DFT results

Within r2SCAN meta-GGA, EuNi2Ga3 in Cmcm is found to have an average net Bader charge per Eu atom of 1.25 e, an average net Bader charge per Ni atom of -0.48 e and an average net Bader charge per Ga atom of -0.10 e.
Cu2ScTe3 in C2/m was studied in r2SCAN+rVV10, where its interband ε2 at 3 eV equals 8.5 and its interband ε2 at 5 eV equals 7.6.
Sc3Al5 in Cmcm was studied in r2SCAN meta-GGA, where its ΔHf equals -0.46 eV/atom.
Within r2SCAN+U, Ca2NiTaO6 in P21/m is found to have a Ca 3d partial density of states at the Fermi level per eV per Ca atom of 0.011, a Ni 3d partial density of states at the Fermi level per eV per Ni atom of 0.36, a Ta 5d partial density of states at the Fermi level per eV per Ta atom of 0.018 and an O 2p partial density of states at the Fermi level per eV per O atom of 0.21.
Sc6PtBi2 in P-62m was studied in r2SCAN meta-GGA, where its magnetisation μ0M equals 0.23 T and its spin polarization at the Fermi level equals 41 %.
Within r2SCAN meta-GGA, C15 MgZn2 in Fd-3m is found to have a Zn–Zn nearest-neighbor distance of 2.57 angstrom and a nearest-neighbour Mg–Zn distance of 3.02 angstrom.
Within r2SCAN+rVV10, SbPCl4F6 in P4/n is found to have a me* (∥ ab) of 2.0 m0 and an electron effective mass along c of 11 m0.
Within r2SCAN+rVV10, Cs3Ag2CdCl9 in P-3m1 is found to have a Cl 3p orbital occupancy per atom of 5.6 and an occupied Cl 3p band center relative to the Fermi level of -2.16 eV.
Within r2SCAN+U, Rb3BaMn2F9 in P-3m1 is found to have a V/N of 18.3 Å^3/atom.
Within HSE06 hybrid DFT, TlMnVBr6 in C2 is found to have a size of the largest magnetic moment inside any manganese atomic sphere of 4.55 Bohr magnetons and a size of the largest magnetic moment inside any vanadium atomic sphere of 1.85 Bohr magnetons.
Within r2SCAN meta-GGA, Ba2Zn3Ga in Fmmm is found to have a ΔHf of -0.28 eV/atom.
Within r2SCAN meta-GGA, MgScVS4 in Imma is found to have a largest sphere-integrated spin magnetic moment of 1.74 Bohr magnetons and an E(best non-AM order) − E(best AM order) of -2.3 meV per magnetic atom.